{"formula": "(111) surface of silicon with every outermost atom terminated by a single hydrogen atom", "case": "etch step H2O2(g) → H2O (near the surface, with no covalent bond to it) + O (on a further Si and a further H), with the surface's Si-H parted (the first reaction of H2O2 near the Si-Si back bond of (*Si)Si(OH)3; once the site has reacted with 2 H2O), supercell cross-section 1.15 nm²", "xc": "HSE06-D3(BJ)//r²SCAN+rVV10", "remark": "r2SCAN+rVV10 missed its lab check on barriers; another bond may react more easily", "activation energy from the adsorbed state [eV]": 1.08, "saddle-point energy relative to the separated-reactant asymptote [eV]": 0.51, "reverse barrier [eV]": 5.35}
{"formula": "hydroxylated α-quartz SiO₂(0001) with 9.7 geminal silanols per nm²", "case": "etch step (*O)2Si(OH)2 + HF(g) + HF(g) → (*O)SiF(OH)2 + *OH + HF(g) (HF breaking the Si-O back bond, with a second HF as the proton's relay), 1.44 nm^2 surface supercell", "xc": "ωB97M-V//r²SCAN+rVV10 with a CCSD(T) cluster correction", "remark": "r2SCAN+rVV10 missed its lab check on barriers; a higher saddle may lie on the way; a lower path may exist; the saddle covers only a later part of the step", "activation energy from the adsorbed state [eV]": 1.70, "saddle-point energy relative to the separated reactants [eV]": 0.81}
{"formula": "clean surface of amorphous HfO₂", "case": "etch step *HfF3 + HF(g) → *HfF3-F + H (on 1 O) (HF splitting its H-F bond; once the site has reacted with 3 HF), 1.19 nm^2 surface supercell", "xc": "r²SCAN+rVV10", "remark": "not checked against measurements; a higher saddle may lie on the way; a lower path may exist; one patch of a glass that a learned potential made", "activation energy from the adsorbed state [eV]": 1.44, "saddle-point energy relative to the separated reactants [eV]": 0.14}
{"formula": "pristine Cu(111)", "case": "reaction H2 → H* + H*, simulation cell cross-section 0.88 nm²", "xc": "r²SCAN+rVV10", "remark": "this method missed its lab check on barriers", "activation barrier from the adsorbed state [eV]": 0.37, "ΔE‡ relative to the separated reactants [eV]": 0.33}
{"formula": "pristine W(110)", "case": "reaction Hacac → C5H7O2* + H* (by C-H scission; Hacac = acetylacetone (enol)), simulation cell cross-section 1.13 nm²", "xc": "r²SCAN+rVV10", "remark": "this method missed its lab check on barriers", "activation barrier from the adsorbed state [eV]": 0.19, "ΔE‡ relative to the separated reactants [eV]": -2.93}
{"formula": "a-Si₃N₄ surface at coverages of 4.3 nm⁻² for NH₂ and 4.3 nm⁻² for NH", "case": "etch step (*N)SiF3 + HF(g) + H2O(g) → *NH + H2O(g) + SiF4(g) (HF breaking the last Si-N back bond, with H2O as the proton's relay; once the site has reacted with 2 HF; the site also has a dative bond to *NH2), initial coordination shell of Si: three F at 1.61, 1.61 and 1.63 Å, two N at 1.72 and 2.15 Å, rupture of the 1.72 Å bond, supercell area 1.16 nm²", "xc": "HSE06-D3(BJ)//r²SCAN+rVV10 with a CCSD(T) cluster correction", "remark": "r2SCAN+rVV10 missed its lab check on barriers; a higher saddle may lie on the way; its edge-sharing tetrahedra may be unusually reactive; one patch of a glass that a learned potential made; one site of one small amorphous model; the surface is metastable, as it has a lower form", "activation energy from the adsorbed state [eV]": 1.52, "saddle-point energy relative to the separated-reactant asymptote [eV]": 0.55, "E(TS) − E(adsorbed products) [eV]": 2.27, "effective barrier (largest energy rise from an earlier to a later state along the pathway, including desorption) [eV]": 1.52}
{"formula": "pristine Ru(0001)", "case": "reaction C4H7O* + H2O → butanal + OH* at a full inhibitor layer of butanal (bound by butanal → C4H7O* + ½ H2; 3.8 per nm²), simulation cell cross-section 1.57 nm²", "xc": "optB88-vdW//r²SCAN+rVV10", "remark": "r2SCAN+rVV10 missed its lab check on layers' densities and losses; includes a rearrangement of the surface", "activation barrier from the adsorbed state [eV]": 0.55}
{"formula": "wurtzite-type CoO(0001) surface with a bridging OH coverage of 5.7 nm⁻² (model of the native oxide of Co)", "case": "reaction MoOF4 → MoOF3* + F*, simulation cell cross-section 1.40 nm²", "xc": "optB88-vdW//r²SCAN+rVV10", "remark": "r2SCAN+rVV10 missed its lab check on barriers; a higher saddle may lie on the way; includes a rearrangement of the surface; other bonds change too; this method nearly closes the oxide's gap", "activation barrier from the adsorbed state [eV]": 0.66}
{"formula": "amorphous Ta₂O₅ with 4.7 OH/nm²", "case": "reaction C5H7O2* + H2O → Hacac + OH* at a full inhibitor layer of acetylacetone (enol) (bound by Hacac + OH* → C5H7O2* + H2O; 3.1 per nm²), simulation cell cross-section 1.27 nm²", "xc": "rev-vdW-DF2//r²SCAN+rVV10", "remark": "r2SCAN+rVV10 missed its lab check on layers' densities and losses; one patch of a glass that a learned potential made; the slab has a lower form; the top comes before the co-reactant splits", "activation barrier from the adsorbed state [eV]": 0.44, "ΔE‡ relative to the separated reactants [eV]": -0.05}
{"formula": "hydrogen-terminated 4H-SiC(0001) with one Si-H bond per top-layer Si atom", "case": "etch step (*C)3SiF + HF(g) → (*C)2SiF2 + *CH (HF breaking the Si-C back bond), supercell cross-section 0.98 nm²", "xc": "HSE06-D3(BJ)//r²SCAN+rVV10 with a ωB97M-V cluster correction", "remark": "r2SCAN+rVV10 missed its lab check on barriers; on the hexagonally stacked one of this polytype's two terraces", "activation energy from the adsorbed state [eV]": 2.66, "saddle-point energy relative to the separated-reactant asymptote [eV]": 2.43, "reverse barrier [eV]": 1.62}
{"formula": "Si(001)-(2×1):Cl", "case": "reaction H2(g) + Cl* → H* + HCl(g) (exchange with a surface group; the two bonds swap partners) at a surface Ge atom next to Si, periodic surface cell, 2.36 nm²", "xc": "RPBE//r²SCAN+rVV10", "remark": "not checked against measurements; other bonds change too", "activation energy from the adsorbed state [eV]": 2.08, "ΔETS with reactants at infinite separation as reference [eV]": 2.09, "reverse activation barrier measured from the adsorbed final state [eV]": 1.74}
{"formula": "mono-Cl-terminated Ge(100)-(2×1) (one Cl bonded to each dimer atom)", "case": "etch step (*Ge)2(*GeCl)GeCl → the surface without it + GeCl2(g) (GeCl2 leaving, with its neighbour's Cl), 1.28 nm^2 surface supercell", "xc": "RPBE//r²SCAN+rVV10", "remark": "r2SCAN+rVV10 missed its lab check on barriers; a lower path may exist; for the first to leave a perfect terrace; the products lie above the transition state; the saddle covers only part of the step", "Ea [eV]": 1.91, "overall activation energy with desorption included, taken as the largest climb from any state to a later one [eV]": 1.91}
{"formula": "H-passivated Si₀.₇₅Ge₀.₂₅(001)-(2×1) strained to the Si lattice constant (−1.0%)", "case": "reaction PH3(g) + H* → PH2* + H2(g) (exchange with a surface group; the two bonds swap partners) at a surface Si atom, periodic surface cell, 2.36 nm²", "xc": "ωB97M-V//r²SCAN+rVV10", "remark": "not checked against measurements; one random arrangement of the alloy", "activation energy from the adsorbed state [eV]": 2.57, "ΔETS with reactants at infinite separation as reference [eV]": 2.29, "reverse activation barrier measured from the adsorbed final state [eV]": 2.54, "overall reaction barrier, maximum energy rise from any state to a subsequent state, including product desorption [eV]": 2.57}
{"formula": "disordered RuO2 layer on Ru(0001), with 3.8 OH per nm² (a model of ruthenium's native oxide)", "case": "reaction OH* + Hacac → acac* + H2O (Hacac = acetylacetone (enol)), 1.57 nm² cell", "xc": "RPBE//r²SCAN+rVV10", "remark": "r2SCAN+rVV10 missed its lab check on barriers; an unconfirmed saddle; its electronic state is in doubt; one patch of a glass that a learned potential made", "activation barrier from the adsorbed state [eV]": 0.40, "ΔE‡ relative to the separated reactants [eV]": 1.06}
{"formula": "uncovered monoclinic ZrO₂ (-111)", "case": "ligand transfer O* + Hacnac → O-H* + acnac* (acnac = 4-iminopent-2-en-2-olate), which hands acnac to a top Zr atom (originally bonded to 6 O), 1.33 nm^2 surface supercell", "xc": "r²SCAN+rVV10", "remark": "not checked against measurements; the barrier may be largely the molecule's release from another site", "activation energy from the adsorbed state [eV]": 0.41, "saddle-point energy relative to the separated reactants [eV]": -1.68, "reverse barrier [eV]": 0.41}
{"formula": "amorphous TiO2 with 4.1 OH per nm²", "case": "reaction O-H* + MoCp2H2 → O-MoH2(C5H5)* + CpH (MoCp2H2 = bis(cyclopentadienyl)dihydridomolybdenum), 1.46 nm² cell", "xc": "r²SCAN+rVV10", "remark": "this method missed its lab check on barriers; a lower path may exist; one patch of a glass that a learned potential made", "activation barrier from the adsorbed state [eV]": 1.43, "ΔE‡ relative to the separated reactants [eV]": 0.10}